{"formula": "K2AgYCl6", "sg": "P21/c, monoclinic", "xc": "r2SCAN+rVV10", "electron effective mass me* at 11° from the (001) normal [m₀]": 0.92, "conduction-band effective mass along b [m₀]": 1.0, "electron m* at 11° relative to the a axis [m₀]": 1.1}
{"formula": "NaTlSe", "sg": "Pnma, orthorhombic", "xc": "r2SCAN+rVV10", "me* along c [m₀]": 0.32, "electron m* (∥ a) [m₀]": 0.46, "conduction-band effective mass along b [m₀]": 0.60}
{"formula": "KNaMnCl4", "sg": "P21/m, monoclinic", "xc": "r2SCAN+U+rVV10", "mn* at 5° to the bc-plane normal [m₀]": 0.59, "conduction-band effective mass along b [m₀]": 0.63, "effective mass of electrons at an angle of 5° to the crystallographic c axis [m₀]": 0.72}
{"formula": "C10H7Br3N2O", "sg": "P-1, triclinic", "xc": "r2SCAN+rVV10", "effective mass of electrons at an angle of 11° to [111] [m₀]": 2.3, "effective mass of electrons at an angle of 5° to [01−1] [m₀]": 9.1, "electron m* at 26° relative to the a axis [m₀]": 21}
{"formula": "CsAgHfCl6", "sg": "P-31c, trigonal", "xc": "r2SCAN+rVV10", "me* in the ab plane [m₀]": 3.6, "me* along c [m₀]": 38}
{"formula": "Ag2Cr2TiS6", "sg": "P-31m, trigonal", "xc": "r2SCAN meta-GGA", "me* in the ab plane [m₀]": 1.1, "me* along c [m₀]": 6.2}
{"formula": "Sr4Bi2O", "sg": "P21/m, monoclinic", "xc": "r2SCAN+rVV10", "effective mass of electrons at an angle of 5° to the crystallographic c axis [m₀]": 0.20, "electron mass transverse to that direction [m₀]": 0.11}
{"formula": "Ba2(TeO2)(TeO3)", "sg": "Pm, monoclinic", "xc": "r2SCAN meta-GGA", "conduction-band effective mass along b [m₀]": 0.70, "mn* at 6° to the bc-plane normal [m₀]": 2.5, "effective mass of electrons at an angle of 6° to the crystallographic c axis [m₀]": 14}
{"formula": "KPbVO4", "sg": "Pnma, orthorhombic", "xc": "r2SCAN meta-GGA", "me* along c [m₀]": 2.9, "conduction-band effective mass along b [m₀]": 5.7, "electron m* (∥ a) [m₀]": 8.3}
{"formula": "Li2SiF6 (lithium fluorosilicate)", "sg": "P42/mnm, tetragonal", "xc": "r2SCAN meta-GGA", "me* in the ab plane [m₀]": 0.69, "me* along c [m₀]": 0.65}
{"formula": "Fr2Rb2OAt2", "sg": "I4/mmm, tetragonal", "xc": "r2SCAN+rVV10", "me* in the ab plane [m₀]": 0.27, "me* along c [m₀]": 0.29}
{"formula": "VOF3", "sg": "Cmc21", "xc": "r2SCAN+rVV10", "me* along c [m₀]": 1.6, "conduction-band effective mass along b [m₀]": 6.2}
{"formula": "Fr2PdF5", "sg": "P4/mmm, tetragonal", "xc": "r2SCAN meta-GGA", "me* along c [m₀]": 0.27}
{"formula": "HoYCBr2", "sg": "P3m1", "xc": "r2SCAN+rVV10", "me* in the ab plane [m₀]": 0.36, "me* along c [m₀]": 2.4}
{"formula": "RbHCl", "sg": "P21/c, monoclinic", "xc": "r2SCAN+rVV10", "conduction-band effective mass along b [m₀]": 0.79, "effective mass of electrons at an angle of 15° to [10−1] [m₀]": 0.85, "effective mass of electrons at an angle of 19° to [101] [m₀]": 1.2}
{"formula": "Mg2MnF6", "sg": "P-31m", "xc": "r2SCAN+U", "me* in the ab plane [m₀]": 0.54, "me* along c [m₀]": 0.60}
{"formula": "C10H16N2O3S4", "sg": "C2/c, monoclinic", "xc": "r2SCAN+rVV10", "conduction-band effective mass along b [m₀]": 5.0, "me* along c [m₀]": 9.0}
{"formula": "SrLaAlO4 (SLAO)", "sg": "I4mm, tetragonal", "xc": "r2SCAN meta-GGA", "me* in the ab plane [m₀]": 0.61, "me* along c [m₀]": 1.0}
{"formula": "NaIn(IO3)4", "sg": "P21/c, monoclinic", "xc": "r2SCAN+rVV10", "conduction-band effective mass along b [m₀]": 1.6, "effective mass of electrons at an angle of 6° to [101] [m₀]": 1.9, "electron m* at 21° relative to the a axis [m₀]": 6.2}
{"formula": "MnGaAlO4", "sg": "Cmcm, orthorhombic", "xc": "r2SCAN+U", "me* along c [m₀]": 0.32, "conduction-band effective mass along b [m₀]": 0.37, "electron m* (∥ a) [m₀]": 0.38}
{"formula": "ScCrO3 (scandium chromite)", "sg": "Pnma, orthorhombic", "xc": "r2SCAN+U", "conduction-band effective mass along b [m₀]": 1.3, "electron m* (∥ a) [m₀]": 2.0, "me* along c [m₀]": 2.5}
{"formula": "PbRu(PO4)2", "sg": "C2/m", "xc": "r2SCAN meta-GGA", "conduction-band effective mass along the [101] axis [m₀]": 4.7, "effective mass of electrons at an angle of 5° to [10−1] [m₀]": 5.5, "conduction-band effective mass along b [m₀]": 11}
{"formula": "Sr2ScWO6", "sg": "P-1, triclinic", "xc": "r2SCAN+U", "me* at 2° from b [m₀]": 0.56, "conduction-band effective mass along the [111] axis [m₀]": 0.58}
{"formula": "Na3NbO4 (sodium orthoniobate)", "sg": "C2/m, monoclinic", "xc": "r2SCAN meta-GGA", "mn* at 10° to the bc-plane normal [m₀]": 1.9, "conduction-band effective mass along b [m₀]": 3.7, "effective mass of electrons at an angle of 10° to the crystallographic c axis [m₀]": 13}